First-principles data

When vacancy-mediated Fe diffusion in HfC (Fm-3m) (substitutional on the C site, paired with V_C) is calculated with PBEsol on r2SCAN geometries (remark: the same calculation in r2SCAN missed its lab check), the activation energy of diffusion at a fixed vacancy concentration is 1.97 eV.
We ran optB86b-vdW on r2SCAN geometries on Bi migration by the vacancy mechanism in Ni2Al3 (P-3m1) (starting from Bi on Ni's site and a vacancy of Ni, whose lowest pair has Bi moved to Al's site) (remark: the same calculation in r2SCAN missed its lab check; an upper bound) and found that its activation energy of diffusion at a fixed vacancy concentration is 1.02 eV.
When vacancy-mediated Zr diffusion in NiAl (Pm-3m) (begun from Zr on an Ni site and an Ni vacancy, lowest pair configuration with Zr relocated to an Al site) is calculated with optB86b-vdW on r2SCAN geometries (remark: the same calculation in r2SCAN missed its lab check; an upper bound), the activation energy of diffusion at a fixed vacancy concentration is 2.17 eV.